Calculated properties

We ran DFT (PBEsol) on MgCdTe2(11-20) surface (P3m1, no. 156) (6.9 Å slab) and found that its CBM depth below vacuum is 3.44 eV. When the (311) surface of antifluorite Mg2Ge (Fm-3m) (17.3 Å film) is calculated with HSEsol, the CBM depth below vacuum is 3.67 eV. When GeSe2(100) surface (Fdd2, no. 43) (9.8 Å slab) is calculated with HSE06@PBE, the CBM depth below vacuum is 4.06 eV. When a 2D form of Mo4SeS3Te4 is calculated with DFT (PBEsol) (remark: doubtful), the CBM depth below vacuum is 4.60 eV. When the (11-20) surface of In3P2As (P3m1) (4.2 Å film) is calculated with PBE+D3, the CBM depth below vacuum is 3.56 eV. When a sheet of Sb2Te3 (Pnma) (1 layer) is calculated with PBEsol+D3(BJ), the CBM depth below vacuum is 4.11 eV. When a 2D form of Sc2Te3 (R-3m, no. 166) (3 layers thick) is calculated with LAK, the CBM depth below vacuum is 4.76 eV. We ran DFT (r2SCAN) on GaAlNAs(11-20) surface (R3m, no. 160) (5.4 Å slab) and found that its CBM depth below vacuum is 4.63 eV.